Simulation summary

Q: What does HSE06 on r2SCAN geometries give for an In atom (bonded to 5 O; to 6 O without the defect; 2.53 Å from the defect) at an O vacancy (charge 0; the missing O was bonded to 1 In, 1 Ga and 2 Zn; nearest metals Ga at 1.6 Å, Zn at 1.9 Å, Zn at 2.5 Å, In at 2.5 Å and Ga at 3.5 Å) in amorphous InGaZnO4 (cooled at 3 K/ps) (remark: such values missed their lab check, which had only other elements; a learned potential made the glass)?
A: The quadrupole coupling C_Q of ¹¹⁵In is -469 MHz.

Task: estimate the r2SCAN meta-GGA result for an In atom (bonded to 4 O and 1 H; to 5 O without the defect; 2.07 Å from the defect) at an O vacancy holding one H (charge -1; as H on metal; the missing O was bonded to 3 In and 1 Ga; nearest metals In at 1.8 Å, In at 2.4 Å, Ga at 2.6 Å, In at 3.5 Å and In at 3.6 Å) in amorphous 2:1:1 indium-gallium-zinc oxide (remark: such values missed their lab check, which had only other elements; a learned potential made the glass; it may ionize in a larger cell; metals trap two of the electrons, and in HSE06 such forms are almost never as stable as charge +1; includes a lasting rearrangement of the glass; the sign means little, as η is near 1).
Answer: quadrupole coupling C_Q of ¹¹⁵In -309 MHz and field-gradient asymmetry η 0.91